Simulation summary

| Crystal | Theory | Remark | Result |
|---|---|---|---|
| amorphous Ta93Si7 oxide | r2SCAN with HSE06's shift | a learned potential made the glass | calculated Tauc-plot optical bandgap 4.72 eV; index of refraction at 633 nm 2.053 |
| melt-quenched amorphous Si0.93Zr0.07O0.35N1.1 | r2SCAN with HSE06's shift | a learned potential made the glass | calculated Tauc-plot optical bandgap 3.65 eV; index of refraction at 633 nm 1.981 |
| melt-quenched amorphous Zr0.81Ti0.19O2 | r2SCAN with HSE06's shift | a learned potential made the glass | calculated Tauc-plot optical bandgap 4.54 eV; index of refraction at 633 nm 2.221 |
| melt-quenched amorphous Al2O3-SiO2-Na2O (30.5 mol% SiO2 and 9.3 mol% Na2O, balance Al2O3) | r2SCAN with HSE06's shift | a learned potential made the glass | calculated Tauc-plot optical bandgap 5.69 eV; index of refraction at 633 nm 1.602 |
| melt-quenched amorphous ZrO2-TiO2-Y2O3 (42.3 mol% TiO2 and 5.8 mol% Y2O3, balance ZrO2) | r2SCAN with HSE06's shift | a learned potential made the glass | calculated Tauc-plot optical bandgap 4.47 eV; index of refraction at 633 nm 2.242 |
| melt-quenched amorphous SiO0.49N | r2SCAN with HSE06's shift | a learned potential made the glass | calculated Tauc-plot optical bandgap 5.00 eV; index of refraction at 633 nm 1.864 |
| melt-quenched amorphous HfO2-La2O3-BaO-Al2O3 (12.6 mol% BaO, 10.3 mol% La2O3 and 4 mol% Al2O3, balance HfO2) | r2SCAN with HSE06's shift | a learned potential made the glass | calculated Tauc-plot optical bandgap 5.60 eV; index of refraction at 633 nm 1.991 |
| melt-quenched amorphous Se87As8Ge5 | r2SCAN with HSE06's shift | a learned potential made the glass; this method failed a lab check: Tauc gap, between like materials | calculated Tauc-plot optical bandgap 1.56 eV |
| melt-quenched amorphous B2O3-Al2O3-GeO2 (37.4 mol% Al2O3 and 13.1 mol% GeO2, balance B2O3) | r2SCAN with HSE06's shift | a learned potential made the glass | calculated Tauc-plot optical bandgap 6.11 eV; index of refraction at 633 nm 1.548 |
| melt-quenched amorphous HfO2-ZrO2-Al2O3 (41.2 mol% ZrO2 and 3.1 mol% Al2O3, balance HfO2) | r2SCAN with HSE06's shift | a learned potential made the glass | calculated Tauc-plot optical bandgap 5.24 eV; index of refraction at 633 nm 2.118 |
| melt-quenched amorphous Se57As17Ge14Te12 | r2SCAN with HSE06's shift | a learned potential made the glass; this method failed a lab check: Tauc gap, between like materials | calculated Tauc-plot optical bandgap 1.39 eV |
| melt-quenched amorphous ZrO2-Al2O3-La2O3 (24.6 mol% Al2O3 and 24.6 mol% La2O3, balance ZrO2) | r2SCAN with HSE06's shift | a learned potential made the glass | calculated Tauc-plot optical bandgap 5.46 eV; index of refraction at 633 nm 1.965 |
| melt-quenched amorphous Hf0.52Al0.39Zr0.09O0.88N0.61 | r2SCAN with HSE06's shift | a learned potential made the glass | calculated Tauc-plot optical bandgap 3.51 eV; index of refraction at 633 nm 2.225 |
| amorphous Hf85Nb8Ta7 oxide | r2SCAN with HSE06's shift | a learned potential made the glass | calculated Tauc-plot optical bandgap 4.58 eV; index of refraction at 633 nm 2.120 |
| melt-quenched amorphous Ti0.85Hf0.15O2 | r2SCAN with HSE06's shift | a learned potential made the glass | calculated Tauc-plot optical bandgap 4.09 eV; index of refraction at 633 nm 2.368 |
| melt-quenched amorphous ZrO2-Al2O3-TiO2 (22.7 mol% Al2O3 and 6.1 mol% TiO2, balance ZrO2) | r2SCAN with HSE06's shift | a learned potential made the glass | calculated Tauc-plot optical bandgap 4.83 eV; index of refraction at 633 nm 2.044 |
| melt-quenched amorphous Y0.83Sc0.17O1.5 | r2SCAN with HSE06's shift | a learned potential made the glass | calculated Tauc-plot optical bandgap 5.26 eV; index of refraction at 633 nm 2.006 |
| amorphous Zr58Ta30Si12 oxide | r2SCAN with HSE06's shift | a learned potential made the glass | calculated Tauc-plot optical bandgap 4.92 eV; index of refraction at 633 nm 2.107 |
| melt-quenched amorphous Se43Te29Ge28 | r2SCAN with HSE06's shift | a learned potential made the glass; this method failed a lab check: Tauc gap, between like materials | calculated Tauc-plot optical bandgap 1.11 eV |
| amorphous La72Ti19Y9 oxide | r2SCAN with HSE06's shift | a learned potential made the glass | calculated Tauc-plot optical bandgap 4.71 eV; index of refraction at 633 nm 2.104 |
| melt-quenched amorphous Si0.62Mg0.18Al0.12Sr0.08O1.26N0.28 | r2SCAN with HSE06's shift | a learned potential made the glass | calculated Tauc-plot optical bandgap 5.69 eV; index of refraction at 633 nm 1.648 |
| melt-quenched amorphous La2O3-TiO2-HfO2-ZrO2 (35.3 mol% TiO2, 8.8 mol% HfO2 and 8.8 mol% ZrO2, balance La2O3) | r2SCAN with HSE06's shift | a learned potential made the glass | calculated Tauc-plot optical bandgap 4.61 eV; index of refraction at 633 nm 2.124 |
| melt-quenched amorphous HfO2-ZnO (37 mol% ZnO, balance HfO2) | r2SCAN with HSE06's shift | a learned potential made the glass | calculated Tauc-plot optical bandgap 4.89 eV; index of refraction at 633 nm 2.038 |
| amorphous Al45Si35Ti13Ba7 oxide | r2SCAN with HSE06's shift | a learned potential made the glass | calculated Tauc-plot optical bandgap 4.60 eV; index of refraction at 633 nm 1.671 |
| melt-quenched amorphous La0.51Al0.49O1.25N0.17 | r2SCAN with HSE06's shift | a learned potential made the glass | calculated Tauc-plot optical bandgap 4.36 eV; index of refraction at 633 nm 1.969 |
| melt-quenched amorphous Y0.63Sc0.21Zr0.09Hf0.07O1.05N0.35 | r2SCAN with HSE06's shift | a learned potential made the glass | calculated Tauc-plot optical bandgap 3.52 eV; index of refraction at 633 nm 2.215 |
| melt-quenched amorphous Y2O3-Al2O3-Ta2O5-BaO (25.4 mol% Y2O3, 22 mol% Al2O3 and 22 mol% Ta2O5, balance BaO) | r2SCAN with HSE06's shift | a learned potential made the glass | calculated Tauc-plot optical bandgap 5.27 eV; index of refraction at 633 nm 1.907 |
| melt-quenched amorphous MgO-SiO2 (50 mol% SiO2, balance MgO) | r2SCAN with HSE06's shift | a learned potential made the glass | calculated Tauc-plot optical bandgap 5.84 eV; index of refraction at 633 nm 1.576 |
| melt-quenched amorphous HfO2-Al2O3-La2O3 (27.2 mol% Al2O3 and 8.8 mol% La2O3, balance HfO2) | r2SCAN with HSE06's shift | a learned potential made the glass | calculated Tauc-plot optical bandgap 5.68 eV; index of refraction at 633 nm 1.939 |
| melt-quenched amorphous Zr0.81Hf0.11Ge0.08O2 | r2SCAN with HSE06's shift | a learned potential made the glass | calculated Tauc-plot optical bandgap 5.08 eV; index of refraction at 633 nm 2.170 |
| melt-quenched amorphous Si0.9B0.1O0.65N0.86 | r2SCAN with HSE06's shift | a learned potential made the glass | calculated Tauc-plot optical bandgap 4.89 eV; index of refraction at 633 nm 1.816 |
| melt-quenched amorphous Te66As34 | r2SCAN with HSE06's shift | a learned potential made the glass; this method failed a lab check: Tauc gap, between like materials | calculated Tauc-plot optical bandgap 0.668 eV |